First-principles data

With r2SCAN+D4, we obtain for Li2MgZnF6 in P4/mmm (remark: doubtful: it includes the strain energy of another functional's geometry) an E_form of -3.0 eV per atom. Calculations on Ag2SbGaTe4 in Fmm2 with AM05 yield a calculated E_gap of 0.0 eV. Calculations on HfTi3O8 in R-3m with MACE-MPA-0 (machine-learned potential) yield a volume of 10 A^3/atom. Calculations on Sr2LuInTe4 in Cmmm (P2/m ordering, 62% unlike pairs) with PBEsol yield a total energy with respect to the P2/m configuration with 46% unlike-atom pairs of -47.05 meV per atom.